Calculated properties

crystal & symmetry & case & theory & remark & result \\
\hline
monoclinic Sb2As5P5 & Pm & superlattice, 1/1 stacking & DFT-PBEsol & - & average nearest-neighbor distance around P (CN = 2) 2.372 Å; average nearest-neighbor distance around As (CN = 2) 2.480 Å \\
Cd2TaN3 & Cmc21 & - & DFT (LDA) & doubtful: it includes the strain energy of another functional's geometry & E_form -0.68 eV atom⁻¹ \\